When the band of the rock of CH3 bonded to Hf (the higher in wavenumber of 2 such; one mode per cell) at the reacting site after the step O-H* + HfCp2Me2 → O-Hf(C5H5)2Me* + CH4 on α-cristobalite SiO2(101) with 4.9 single silanols per nm² (1.6 nm² cell) is calculated with r²SCAN+rVV10 (remark: such values missed their lab check in r2SCAN+rVV10; the product may have lower forms), the ω_harm is 747 cm⁻¹ and the ω_harm (D in place of H) is 542 cm⁻¹.